Calculated properties

Task: estimate the r²SCAN result for tetraarsenic tetrasulfide (C2/c).
Answer: net magnetization 0.00 μB per atom

Task: estimate the r2SCAN+rVV10 result for K2ZnI4 (P21/m).
Answer: net magnetization 0.00 μB per atom

Q: What does r²SCAN give for Pd3Pt2 (I4/mmm)?
A: The net magnetization is 0.39 μB per atom.

Q: What does r2SCAN+rVV10 give for Hf3SnO8 (P-1)?
A: The net magnetization is 0.00 μB per atom.